Computed values

Compound	Symmetry	Case	Theory	Remark	Result
IrAl	Pm-3m	free-standing 1.33 nm diameter [111] nanowire, 54 atoms per repeat, as Al27Ir27, 300 K, current along the wire	PBEsol + non-self-consistent spin-orbit coupling on rescaled r2SCAN geometries	not checked against measurements; functionals differ widely on its moments; its moments gain little, and may vanish with more k-points; the k-mesh may miscount a channel	G$_{ball}$ (ΔE$_F$ = -0.2 eV) 6.24 G₀; G$_{ball}$ (ΔE$_F$ = -0.1 eV) 5.78 G₀; G$_{ball}$ (ΔE$_F$ = +0.1 eV) 5.44 G₀; G$_{ball}$ (ΔE$_F$ = +0.2 eV) 4.37 G₀
gas-phase dissociative electron attachment e⁻ + SiF3(NEt2) → SiF3 + NEt2⁻	-	-	B2GP-PLYP-D3(BJ)//ωB97X-D3(BJ)	not checked against measurements	thermochemical threshold E$_{th}$(0 K) 3.83 eV
Ta3N5	Cmcm	interstitial Cr	HSE06 hybrid DFT	-	minimum Cr–N interatomic distance in charge state +6 1.67 angstrom; minimum Cr–N interatomic distance in charge state +3 2.05 angstrom; minimum Cr–N interatomic distance in charge state +2 2.16 angstrom; minimum Cr–N interatomic distance in charge state +1 2.07 angstrom
wet-etch step in which HF in water breaks the Ga-As bond of the GaAs cluster model Ga(OH)$_2$(H$_2$O)-AsH$_2$	-	3 further explicit waters, etchant at 1 mol/L, a path on which the metal first binds the new group	ωB97M-V/C-PCM//B3LYP-D4	this method missed its lab check; the change with temperature is unreliable; the metal has fewer neighbors than in many solids, so may react far more easily than its film; the metal may hold too few waters; ωB97M-V's barriers on metals are below measured ones	lg(k/s⁻¹) per bond from Eyring theory at 80 °C and c(etchant) = 1 mol/L -1.2
Si	-	In substitutional neighboring interstitial Si, charge 0, spin 1/2, about Cs symmetry, nucleus: Si with 4 Si at 2.36 to 2.37 Å, 4.72 Å from the atom with the most spin	DD-PBE0 on HSE06 geometries	probably depends on the cell's size	site spin magnetisation (Voronoi-cell integration) 0.023 electrons
low-density amorphous InGaZnO$_4$ (4.75 g/cm³)	-	O atom (bonded to 2 In and 1 Ga at 1.91 to 2.14 Å), defect-free, quenched sample 2	r2SCAN with semicore states	such values missed their lab check; a learned potential made the glass	¹⁷O NMR quadrupolar coupling parameter C_Q 4.20 MHz
C$_6$H$_4$N$_3$⁻ binding to [Ga(H$_2$O)$_6$]³⁺ in water (giving [Ga(C$_6$H$_5$N$_3$)(OH)(H$_2$O)$_4$]²⁺ + H$_2$O)	-	ligand, in any protonation state: benzotriazole	r2SCAN-D4/SMD//B3LYP-D4 with no outer waters	the same calculation in ωB97M-V/SMD missed its lab check; the method's mean absolute error on like measurements is 8.8 log units	base-10 logarithm of the binding constant K at 25 °C 16.3
α-cristobalite SiO2(101) with 4.9 single silanols per nm²	-	etch step (*O)2Si(OH)2 + HCOOH(g) → (*O)Si(OCHO)(OH)2 + *OH (HCOOH breaking the Si-O back bond; once the site has reacted with 1 H2O), 1.63 nm² cell	rev-vdW-DF2//r2SCAN+rVV10	r2SCAN+rVV10 missed its lab check on barriers	energy barrier from the adsorbed reactants to the transition state 1.35 eV; ΔE‡ measured from the separated reactants 0.52 eV; ΔE‡_rev 0.46 eV